Calculated properties

crystal  symmetry  case  functional  remark  theoretical electronic band gap [eV]  expt.
C8H16N2O8S2  P-1  -1% uniaxial strain along [001]  r2SCAN+D3(BJ)  -  3.7  -
NbCo4Al  F-43m  -  hybrid DFT (HSE06)  -  0.0  -
Ni3S4 (trinickel tetrasulfide)  C2/m  -  DFT (PBEsol)  -  0.0  -
SbGa3Se4Te2  Cm  under uniaxial strain of +1.6% in the [100] direction  hybrid DFT (HSE06)  -  1.4  -
B2 lanthanum bismuthide  -  -  rev-vdW-DF2  -  0.0  LaBi (NaCl type, Fm-3m): band gap 0 eV (a metal, no gap)
PbHf3  Cmcm  in the Hf3Sn lattice  hybrid DFT (HSE06)  -  0.0  -
Pt6Co5Mo  Immm  -  DFT (r2SCAN)  doubtful  0.0  -
Zn2NiO4  Imma  -1.5% biaxial strain parallel to (010)  hybrid DFT (HSE06)  doubtful  0.8  -